DFT results

Zr4Ag3AuZn8 (Imm2, #44) by DFT-PBEsol -> heat of formation -0.26 eV atom⁻¹
ScTaCr4 (F-43m, #216) by DFT-PBEsol -> DOS near EF (about ±0.4 eV) 0.660 states/eV per atom, GH 77.27 GPa, E_Hill 206.7 GPa, single-crystal elastic constant C11 305.3 GPa, single-crystal elastic constant C12 164.9 GPa, single-crystal elastic constant C44 82.38 GPa
Pb5S2Se3 (Immm), (001) surface, 10.6 Å film by hybrid DFT (HSE06) -> surface energy γ 0.49 J m-2
CoPt2Ni2Si4, (11-20)-oriented slab, about 8 Å thick by DFT (LDA) -> DOS near EF (about ±0.2 eV) 0.648 states/eV per atom
NdO2 (neodymium dioxide) (C2/m, #12) by PET-OMat-S+D3(BJ) (machine-learned potential) -> cell volume per atom 14.5 Å3/atom
NiWO4 (nickel tungstate) (P2/c, #13), (110) slab, 7.1 Å film by LDA+U (remark: not the ground state) -> electron affinity χ 6.11 eV
Pb5SSe2Te2 (C2/m, #12) by DFT-PBEsol (remark: doubtful: it relaxed to a cell whose proportions differ from the given one's by over 8%; without LO-TO splitting) -> highest Γ-point phonon frequency 194 cm⁻¹
La2Pd4GaAs3 (P-4m2), neutral Ga-on-La antisite, 30-atom cell, from the pure elements by DFT (r2SCAN) -> defect formation energy 4.58 eV